Computed values

Calculations on W replacing Zr (WZr) in FeB-type ZrSi (12.5% W doping) with DFT-PBEsol yield a N(E) within ~0.4 eV of E_F of 0.390 states/eV per atom. Calculations on Sr3CaMg8 (P3m1) with DFT-r2SCAN (remark: doubtful) yield a N(E) within ~0.4 eV of E_F of 0.703 states/eV per atom. Calculations on Cl replacing Se (ClSe) in rhombohedral ZnGeCSe (R3m, #160) (1-in-7 replacement) with DFT-PBE (remark: doubtful) yield a N(E) within ~0.4 eV of E_F of 0.122 states/eV per atom. Calculations on rhombohedral Ga₂In₂As₃Sb (R3m, #160) with PBE+D3(BJ) (remark: doubtful) yield a N(E) within ~0.4 eV of E_F of 0.045 states/eV per atom. With DFT-r2SCAN, we obtain for Sr replacing Y (SrY) in CaCu5-type Ni₅Y (1-in-6 replacement) a N(E) within ~0.4 eV of E_F of 0.903 states/eV per atom, a spin polarisation of the electronic states near the Fermi level of -50.27 % and a largest local spin magnetic moment μ_spin of 0.468 μB. Calculations on diamond cubic Sn with PW91 yield a N(E) within ~0.4 eV of E_F of 0.110 states/eV per atom. With DFT-PBEsol, we obtain for tetragonal Al₅Cu₂Rh₅NbTi (P4mm, #99) a N(E) within ~0.4 eV of E_F of 0.465 states/eV per atom and an energy relative to the composition-weighted average of Ti₂Rh₅Cu₂Al₅ and Nb₂Rh₅Cu₂Al₅ in their P4mm forms of 4.232 meV per atom. With DFT-r2SCAN, we obtain for Co3Ni3Sn4S4 (Cm) a N(E) within ~0.4 eV of E_F of 0.588 states/eV per atom. Calculations on tetragonal BiAlCa₄ (P4mm, #99) with LAK (remark: doubtful) yield a N(E) within ~0.4 eV of E_F of 0.596 states/eV per atom. With LAK, we obtain for rhombohedral TaSiC₂ (R3m, #160) a N(E) within ~0.4 eV of E_F of 0.301 states/eV per atom. With vdW-DF-cx, we obtain for Si replacing As (SiAs) in rocksalt AlAs (1-in-27 replacement) (remark: doubtful) a N(E) within ~0.4 eV of E_F of 0.335 states/eV per atom. With DFT-PBEsol, we obtain for Ni replacing Si (NiSi) in C11b WSi₂ (25% Ni-doped, under -3.6% (001) epitaxial strain) a N(E) within ~0.4 eV of E_F of 0.786 states/eV per atom. With r2SCAN+D3(BJ), we obtain for a neutral Ta vacancy in 2H-TaSe2 (P63/mmc) (24-atom cell) (remark: doubtful) a N(E) within ~0.4 eV of E_F of 0.524 states/eV per atom. Calculations on Bi replacing Mo (BiMo) in hexagonal MoNb₂TiN₄ (P-6m2, #187) (1-in-4 replacement) with DFT-PBEsol yield a N(E) within ~0.4 eV of E_F of 0.523 states/eV per atom. With r2SCAN+D3(BJ), we obtain for trigonal WTaS₃Se (P3m1, #156) (remark: doubtful) a N(E) within ~0.4 eV of E_F of 0.333 states/eV per atom. Calculations on Pt replacing Co (PtCo) in orthorhombic Co₂Fe₅ (Fmmm, #69) (25% platinum-substituted, +1.2% equibiaxial strain in (001) ∥ cubic {110}) with WC yield a N(E) within ~0.4 eV of E_F of 0.930 states/eV per atom, a spin polarisation of the electronic states near the Fermi level of -38.76 %, a net magnetic moment of the simulation cell (spin only) of 31.62 μB and a largest local spin magnetic moment μ_spin of 2.736 μB.